compound & space group & case & theory & remark & result \\
\hline
α-cristobalite SiO2(101) with 4.9 single silanols per nm² & - & band of the O-H stretch of weakly hydrogen-bonded OH bonded to Si (the lower in wavenumber of 2 such; 2 modes per cell) at the reacting site before the step Ru(chd)(CO)3 → Ru(chd)(CO)2* + CO (chd = 1,3-cyclohexadiene), 1.6 nm² cell & PBEsol & such values missed their lab check in r2SCAN+rVV10 & intensity-weighted ⟨ν̃_harm⟩ 3492 cm^-1 \\
amorphous InGaZnO4 with 6.9 OH per nm² & - & band of the symmetric Zr-O stretch of OH bonded to In and Zr (one mode per cell) at the reacting site after the step O-ZrCl3* + H2O → O-ZrCl2(OH)* + HCl (earlier: ZrCl4 binds at O-H and loses Cl as HCl), 1.2 nm² cell & PBEsol & such values missed their lab check in r2SCAN+rVV10; one small patch, and a learned potential made the glass; other bonds also changed, which the equation doesn't show; the product may have lower forms; less sure, as it couples to atoms that were held & harmonic normal-mode frequency 560 cm^-1 \\
OH-modified Si(111) with one Si–OH bond at every surface Si atom & - & band of the Si-O stretch of OH bonded to Si (the higher in wavenumber of 2 such; one mode per cell) at the reacting site before the step O-H* + HfCl4 → O-HfCl3* + HCl, simulation cell of 1.2 nm² & r2SCAN+rVV10 & an idealized termination & harmonic normal-mode frequency 853 cm^-1; harmonic band position after H → D exchange 851 cm^-1 \\
4H-carborundum & P6$_{3}$mc, #186 & oxygen–titanium complex (OC–TiSi), 4H polytype, charge -1, Cs symmetry, local vibrational mode: the only one, in a phonon gap & HSE06 at r2SCAN's lattice & its lab check passed, but had no case like this & mode frequency (harmonic) 649 cm^-1 \\
sapphire (aluminium oxide) & - & magnesium–nitrogen complex (MgAl–NO), charge +3, C1 symmetry, local vibrational mode: the highest of 2 & RPBE at r2SCAN's lattice & its lab check passed, but had no case like this & mode frequency (harmonic) 1082 cm^-1 \\
β-Si$_{3}$N$_{4}$(0001) surface terminated with 6.0 NH$_{2}$ and 6.0 NH per nm² & - & band of the bend of CH bonded to two C and Ru (mixed with the C-C stretch of CH bonded to two C and Ru; the highest in wavenumber of 4 such; one mode per cell) at the reacting site after the step N-H* + Ru(EtCp)(dmpd) → N-Ru(EtCp)* + Hdmpd (dmpd = 2,4-dimethylpentadienyl), simulation cell of 1.5 nm² & rev-vdW-DF2 & such values missed their lab check in r2SCAN+rVV10; the product may have lower forms & harmonic normal-mode frequency 1378 cm^-1 \\
hafnium dioxide & Pca2$_{1}$, #29 & carbon–nitrogen complex (CO–NO), charge 0, at a 4-fold site of O, C1 symmetry, local vibrational mode: the only one, mainly a stretch of N-C & r²SCAN & its lab check passed, but had no case like this & mode frequency (harmonic) 979 cm^-1; harmonic frequency ω with nitrogen-15 substituted for the defect's nitrogen-14 atom 966 cm^-1; harmonic vibrational wavenumber after ¹²C → ¹³C isotopic substitution of the defect's C 958 cm^-1 \\
wurtzite gallium(III) nitride & P6$_{3}$mc, #186 & boron–nitrogen complex ($\mathrm{B_{Ga}}$–$\mathrm{N_{i}}$), charge -1, Cs symmetry, local vibrational mode: the highest of 10, shared by the defect's N and B & PBEsol at r2SCAN's lattice & - & mode frequency (harmonic) 1234 cm^-1 \\
cubic gallium(III) arsenide & - & silicon–vacancy complex (SiGa–VGa), charge 0, Cs symmetry, local vibrational mode: the 2nd highest of 3 & RPBE at r2SCAN's lattice & the ground state's spin is unsure & harmonic vibrational frequency (64-site supercell, single k-point) 364 cm^-1 \\
clean Ir(111) & - & band of the bend of CH bonded to two C and Ir (mixed with the C-C stretch of CH bonded to two C and Ir; the 3rd highest in wavenumber of 5 such; 2 modes per cell) at the reacting site before the step C5H5* + H* → CpH (earlier: CpH dissociates at a bond to H), simulation cell of 1.0 nm² & r2SCAN+rVV10 & such values missed their lab check in r2SCAN+rVV10 & intensity-weighted ⟨ν̃_harm⟩ 1065 cm^-1 \\
clean Rh(111) & - & band of the skeletal bend at CH bonded to two C and Co (mixed with the antisymmetric Co-C stretch of CH bonded to two C and Co; 2 modes per cell) at the reacting site after the step CoCp(CO)2 → Co(C5H5)(CO)* + CO*, simulation cell of 1.0 nm² & PBEsol & such values missed their lab check in r2SCAN+rVV10; the product may have lower forms & intensity-weighted ⟨ν̃_harm⟩ 571 cm^-1 \\
germanium-I & - & fluorine–oxygen complex ($\mathrm{F_{i}}$–$\mathrm{O_{i}}$), at the measured lattice, charge +1, Cs symmetry, local vibrational mode: the 3rd highest of 4, mainly a stretch of Ge-F & r²SCAN & - & mode frequency (harmonic) 488 cm^-1; harmonic vibrational frequency (64-site supercell, single k-point) 478 cm^-1; harmonic wavenumber after ¹⁶O → ¹⁸O isotopic substitution of the defect's oxygen 486 cm^-1 \\
monoclinic ZrO2 & P21/c & Si on Zr's site next to a vacancy of Zr, charge -4, C1 symmetry, local vibrational mode: the 2nd highest of 3, mainly a stretch of O-Si & PBEsol at r2SCAN's lattice & its lab check passed, but had no case like this & mode frequency (harmonic) 996 cm^-1 \\